DFT results

LiSb2 [Fm-3m] | r²SCAN | width of the clear window above the lowest plasmon 0.45 eV | width of the hyperbolic range of photon energy 0.00 eV | chroma C* 1 | lightness L* 98 | redness a* 0.00 | yellowness b* 1
RhCaH3 [Pm-3m] | GGA-PBEsol | volume 9.4 Å³ per atom
ZnRe2Ti5 [P4/mmm] | r²SCAN | formation energy -0.29 eV per atom
double perovskite YNaCs2I6 | LDA | reflectance at 58.4 nm by TDDFT 3.4 % | reflectance at 30.4 nm by TDDFT 0.12 % | depth of absorption at 58.4 nm by TDDFT 17.3 nm | depth of absorption at 30.4 nm by TDDFT 123.6 nm | depth of absorption at 30.4 nm over that at 58.4 nm 7.1
Hf3Ru2Pd [P-3m1] | r²SCAN | net magnetic moment 0.00 μB per atom
potassium tetrabromogallate (KGaBr4) [I41/a] | r2SCAN+rVV10 | calculated band gap 3.62 eV
Ga2Rb2Sb2O7 [P-3m1] | r²SCAN | calculated band gap 3.84 eV
InZn2NaTe4 [Pmn21], temperature: 300 | r²SCAN | lattice thermal conductivity in its best direction at 300 K by the Boltzmann equation in r2SCAN 1.86 W/(m K) | mean lattice thermal conductivity with one isotope of each element at 300 K by the Boltzmann equation in r2SCAN 1.74 W/(m K) | share of the heat-carrying phonons' scattering that is by four-phonon collisions at 300 K by the Boltzmann equation in r2SCAN 17 % | free path beyond which half of the heat is carried at 300 K by the Boltzmann equation in r2SCAN 40.1 nm